Be1 Ge1 Na2 S2 Se2 [C2] | r²SCANh (remark: doubtful: it includes the strain energy of another functional's geometry) | E_mix (ref. Na₂BeGeSe₄ and Na₂BeGeS₄, both I-4) 4.098 meV/atom